compound; symmetry; case; functional; remark; result
RuAl; Pm-3m; under (110)[1-11] shear, all other stress components relaxed; r2SCAN; -; "strain normal to the shear plane at 1.4% shear strain 0.0 %; strain normal to the shear plane at 3.5% shear strain 0.1 %; strain normal to the shear plane at 7% shear strain 0.3 %; strain normal to the shear plane at 10.5% shear strain 0.7 %; strain normal to the shear plane at 14% shear strain 1.3 %; strain normal to the shear plane at 17.5% shear strain 2.0 %"
Ru; P6_3/mmc; (10-10) biaxial tension, equal in-plane strains, zero out-of-plane normal stress; r2SCAN; -; "out-of-plane strain at 0.8% biaxial strain -0.5 %; out-of-plane strain at 2% biaxial strain -1.2 %; out-of-plane strain at 4% biaxial strain -2.3 %"
GaAs; F-43m; in biaxial tension in (110), equal strains in the plane, free along its normal; r2SCAN; -; "out-of-plane strain at 0.8% biaxial strain -0.4 %; out-of-plane strain at 2% biaxial strain -0.9 %; out-of-plane strain at 4% biaxial strain -1.6 %; out-of-plane strain at 6% biaxial strain -2.2 %; out-of-plane strain at 8% biaxial strain -2.7 %; out-of-plane strain at 10% biaxial strain -3.1 %"
Ga2O3; C2/m; β-gallia-type structure, axes b < c < a, β = 104°, in shear on (100) along [010], other stresses relaxed; r2SCAN; past the first instability in r2SCAN; strain normal to the shear plane at 15.8% shear strain 1.9 %
Rh; Fm-3m; (111) biaxial tension, equal in-plane strains, zero out-of-plane normal stress; r2SCAN; "run without spin, though a magnetic state lies lower at the highest stress; past the first instability in r2SCAN"; "out-of-plane strain at 10% biaxial strain -5.4 %; out-of-plane strain at 12% biaxial strain -6.6 %; out-of-plane strain at 14% biaxial strain -8.0 %; out-of-plane strain at 16% biaxial strain -9.6 %"
MoSi2; I4/mmm; C11b structure, under a constant hydrostatic tension of 2 GPa, in shear on (110) along [1-11], other stresses relaxed, stress and strain counted from the hydrostatic state; r2SCAN; -; "strain normal to the shear plane at 21% shear strain 3.0 %; strain normal to the shear plane at 24.5% shear strain 3.9 %; strain normal to the shear plane at 28% shear strain 5.0 %; strain normal to the shear plane at 31.5% shear strain 6.0 %"
CoSi2; Fm-3m; fluorite structure, (111)[-1-12] shear, other stress components relaxed; r2SCAN; "past the peak, where the crystal may have given way; past the first instability in r2SCAN"; strain normal to the shear plane at 42.9% shear strain -8.8 %
TaN; P-6m2; WC-type structure, in biaxial tension in (11-20), equal strains in the plane, free along its normal; r2SCAN; -; "out-of-plane strain at 0.8% biaxial strain -0.4 %; out-of-plane strain at 2% biaxial strain -1.0 %; out-of-plane strain at 4% biaxial strain -1.7 %; out-of-plane strain at 6% biaxial strain -2.4 %; out-of-plane strain at 8% biaxial strain -3.0 %; out-of-plane strain at 10% biaxial strain -3.6 %"